Hf2SrBa3S8 (C2, monoclinic); r²SCAN; Hf-site bond length averaged over the 4 nearest neighbours 2.391 Å
GeHfN2O (Cm, monoclinic); r²SCAN; Hf-site bond length averaged over the 4 nearest neighbours 1.999 Å